First-principles data

compound, symmetry, functional, remark, result
AsNi5Te2, "Fmmm, #69", r2SCAN+D3(BJ), doubtful: two programs disagree under rev-vdW-DF2, mean Te–neighbor distance (4 nearest neighbors) 2.484 Å
Cd4Hg4Se2TeS5, Cm, r²SCAN, -, mean Te–neighbor distance (4 nearest neighbors) 2.786 Å; mean S–neighbor distance (4 nearest neighbors) 2.580 Å
HAlTeO5, C2/c, r²SCAN, -, mean Te–neighbor distance (4 nearest neighbors) 1.813 Å
Cu4Al4TeSe3S4, P1, r²SCAN, -, mean Te–neighbor distance (4 nearest neighbors) 2.555 Å
Sn2GeTe3Se, Cm, GGA-PBEsol, -, mean Te–neighbor distance (4 nearest neighbors) 2.995 Å; mean Se–neighbor distance (4 nearest neighbors) 2.785 Å
Be4Hg2Zn2Te5Se3, Cm, r²SCAN, -, mean Te–neighbor distance (4 nearest neighbors) 2.575 Å; mean Se–neighbor distance (4 nearest neighbors) 2.485 Å
Cd5SSe3Te2Zn, "Pm, #6", GGA-PBEsol, -, mean Te–neighbor distance (4 nearest neighbors) 2.748 Å; mean S–neighbor distance (4 nearest neighbors) 2.548 Å
Cu2Ga2TeS3, C2, r²SCAN, -, mean Te–neighbor distance (4 nearest neighbors) 2.563 Å; mean S–neighbor distance (4 nearest neighbors) 2.318 Å